Computed values

When BHF2 adsorbed on Mo(321) is calculated with rev-vdW-DF2, the shortest B-Mo distance (adsorbate B, surface Mo) is 2.40 Å, the shortest H-Mo distance (adsorbate H, surface Mo) is 1.86 Å, the shortest F-Mo distance (adsorbate F, surface Mo) is 2.26 Å, the longest intra-adsorbate F-B bond length is 1.47 Å and the d(B–H) in the adsorbate is 1.35 Å.